crystal	system	method	remark	change in the ferromagnetic slab's spin moment on coating [μB per molecule]
(111) face of bare nickel	ordered monolayer of the phosphonic acid C8H19O3P (R-PO(OH)2 → RPO3H* + ½ H2, R = octyl), 1-molecule cell, 3.85 molecules/nm²	BEEF-vdW on rev-vdW-DF2 geometries	not checked against measurements; uncertain by about 0.2 μB	0.2
(0001) face of bare cobalt	ordered monolayer of the phosphonic acid C7H9O3P (R-PO(OH)2 → RPO3H* + ½ H2, R = benzyl), 2-molecule cell, 3.81 molecules/nm²	BEEF-vdW on rev-vdW-DF2 geometries	not checked against measurements; uncertain by about 0.2 μB	-0.1